Ba6Mg2In (Fmmm), (100) surface, 12.1 Å film by r2SCAN+SOC -> work function 2.50 eV
KTeOF3 (P21), Bi substituting for Te, 1 in 4 by r2SCAN50 -> calculated energy gap between occupied and unoccupied states 7.399 eV, total spin magnetic moment of the cell 1 μ_B, largest local magnetic moment (spin contribution) 0.913 μ_B
Ru-Co-Cu compound Ru3Co6Cu5 (P3m1), Ag substituting for Ru (Ag_Ru) (site 2 of 3), 11.1% Ag substitution by DFT-r2SCAN -> DOS near EF (about ±0.4 eV) 0.768 states/eV per atom, spin polarisation in the vicinity of the Fermi level -22.03 %, largest local magnetic moment (spin contribution) 1.939 μ_B
Rh-Al compound Rh2Al5 (P63/mmc), Mg substituting for Al (Mg_Al) (next to 8 Al and 4 Rh), substitution level 1/20 by OFR2 -> DOS near EF (about ±0.4 eV) 0.250 states/eV per atom